Simulation summary

At the HSE06 on r2SCAN geometries level, GaSb (space group F-43m) (under a constant hydrostatic pressure of 4 GPa, in shear on (111) along [11-2], other stresses relaxed, stress and strain counted from the hydrostatic state) (remark: on a coarse k-mesh that may miss the band edges) shows an E_g at the highest stress reached with r2SCAN of 0.00 eV.